Within r2SCAN+rVV10 with HSE06 band edges, Fe(110)/GeO2(100) (rutile structure) (remark: the interface didn't stay intact) is found to have an n-type Schottky barrier of 0.44 eV.

a film of NbP(001) on LaOS(111) was studied in r2SCAN+rVV10 with HSE06 band edges (remark: this method failed a lab check: a barrier's change between two metals on one substrate), where its n-type Schottky barrier equals 1.35 eV and its p-type Schottky barrier equals 1.16 eV.

WN on Ge(110) was studied in r2SCAN with HSE06 band edges (remark: this method failed its lab check), where its n-type Schottky barrier equals 0.12 eV and its p-type Schottky barrier equals 0.53 eV.

RhGa on ZnO(000-1) was studied in r2SCAN with HSE06 band edges (remark: this method failed its lab check), where its n-type Schottky barrier equals 0.06 eV and its p-type Schottky barrier equals 2.44 eV.

LuSi in contact with CdS(000-1) was studied in r2SCAN with HSE06 band edges (remark: this method failed its lab check), where its n-type Schottky barrier equals -0.23 eV and its p-type Schottky barrier equals 2.39 eV.

Within r2SCAN+rVV10 with HSE06 band edges, a film of Co2AlSi2(01-11) on ScAl3N4(010) [wurtzite (11-20)] (remark: this method failed a lab check: a barrier's change between two metals on one substrate) is found to have an n-type Schottky barrier of 2.11 eV and a p-type Schottky barrier of 2.93 eV.

Within r2SCAN+rVV10 with HSE06 band edges, the TiSe2/monolayer GeS contact (remark: this method failed a lab check: a barrier's change between two contacts, against spectra) is found to have an n-type Schottky barrier of 2.061 eV and a p-type Schottky barrier of 0.338 eV.

Within r2SCAN+rVV10 with HSE06 band edges, Cu(001) on TiO2-ended BaTiO3(001) (cubic perovskite structure) is found to have an n-type Schottky barrier of 0.00 eV.

a film of Ni(110) on hexagonal CdS(11-20) was studied in r2SCAN+rVV10 with HSE06 band edges (remark: this method failed a lab check: a barrier's change between two metals on one substrate), where its n-type Schottky barrier equals -0.01 eV and its p-type Schottky barrier equals 2.20 eV. In experiments on Ni on CdS, the Schottky barrier for electrons is 0.45 eV (300 K, vacuum cleaved, photoresponse).

the interface between MoSi2(110) and Si(001) was studied in HSE06 (remark: an idealized interface; the same calculation in r2SCAN failed its lab check), where its electron injection barrier at the contact equals 0.82 eV and its Schottky barrier height to p-type material, φBp equals 0.33 eV.

Within r2SCAN+rVV10 with HSE06 band edges, a film of PtSi(101) on Cu2S(100) (remark: this method failed a lab check: a barrier's change between two metals on one substrate) is found to have an n-type Schottky barrier of 0.62 eV and a p-type Schottky barrier of 0.70 eV.

In in place of Si at the interface of NiSi(100) on Si(111) (1.3×10¹⁴ per cm²) was studied in r²SCAN (remark: an idealized interface; this method failed its lab check), where its electron injection barrier at the contact equals 0.32 eV and its Schottky barrier height to p-type material, φBp equals 0.45 eV.

Pt3Pb on GaN(000-1) was studied in r2SCAN with HSE06 band edges (remark: this method failed its lab check), where its n-type Schottky barrier equals 1.72 eV and its p-type Schottky barrier equals 1.44 eV.

Within r2SCAN with HSE06 band edges, CoSi2 in contact with diamond(001) (remark: this method failed its lab check) is found to have an n-type Schottky barrier of 4.52 eV and a p-type Schottky barrier of 0.78 eV.

Within r2SCAN with HSE06 band edges, Mo in contact with GaP(001) (remark: this method failed a lab check: a barrier's change between two contacts on one III–V crystal; this method failed a lab check: a barrier's change between two nitrides or other such compounds on Si or Ge) is found to have an n-type Schottky barrier of 1.22 eV and a p-type Schottky barrier of 1.01 eV. Experiment gives Mo on GaP a Schottky barrier for electrons of 1.13 eV (300 K).

Cmcm Fe3Al2Si4(010) on Pnma Sr3GeO(100) was studied in r2SCAN+rVV10 with HSE06 band edges (remark: this method failed a lab check: a barrier's change between two metals on one substrate), where its n-type Schottky barrier equals 0.86 eV and its p-type Schottky barrier equals -0.20 eV.

Within r2SCAN+rVV10 with HSE06 band edges, Pm-3m Ti3AlN(110) on P4mm PbTiO3(100) (remark: this method failed a lab check: a barrier's change between two metals on one substrate) is found to have an n-type Schottky barrier of 0.29 eV and a p-type Schottky barrier of 2.57 eV.

HfMo2 on c-BN(001) was studied in r2SCAN with HSE06 band edges (remark: this method failed its lab check), where its n-type Schottky barrier equals 3.28 eV and its p-type Schottky barrier equals 2.50 eV.

Within r2SCAN with HSE06 band edges, Sr in contact with ZnO(0001) (remark: this method failed its lab check) is found to have an n-type Schottky barrier of -1.13 eV and a p-type Schottky barrier of 3.63 eV.

a film of NbSe2(0001) on SiC(110) (F-43m) was studied in r2SCAN+rVV10 with HSE06 band edges (remark: this method failed a lab check: a barrier's change between two metals on one substrate), where its n-type Schottky barrier equals 1.01 eV and its p-type Schottky barrier equals 1.22 eV.

Cu(111)/BN(0001) (layered boron nitride structure) was studied in r2SCAN+rVV10 with HSE06 band edges, where its n-type Schottky barrier equals 3.44 eV.

IrTe2 in contact with 4H-SiC(000-1) was studied in r2SCAN with HSE06 band edges (remark: this method failed its lab check), where its n-type Schottky barrier equals 1.94 eV and its p-type Schottky barrier equals 1.19 eV.

Re(0001)/Si2N2O(110) (sinoite type) was studied in r2SCAN+rVV10 with HSE06 band edges, where its n-type Schottky barrier equals 3.96 eV.

Within r2SCAN+rVV10 with HSE06 band edges, Pm-3m TiTc(100) on P212121 As2O5(100) (remark: this method failed a lab check: a barrier's change between two metals on one substrate) is found to have an n-type Schottky barrier of 0.03 eV and a p-type Schottky barrier of 3.76 eV.